DFT results

| formula | space group | method | result |
|---|---|---|---|
| AuSnInSe3 | Cmcm | DFT-PBEsol | ΔHf -0.35 eV per atom |
| MgRh2 | P63/mmc | r²SCAN+rVV10 | mean atomic volume 15.6 Å³/atom |